Simulation summary

Task: estimate the r2SCAN result for Hf3AsN (space group Cmcm).
Answer: electrons per atom (filled shells, N 2p) 4.1 and band centre from the Fermi level (filled shells, N 2p) -5.50 eV

Task: estimate the r2SCAN result for Ga3 Ni12 V1 (space group P4/mmm).
Answer: electrons per atom (filled shells, Ga 4p) 2.5 and band centre from the Fermi level (filled shells, Ga 4p) -4.36 eV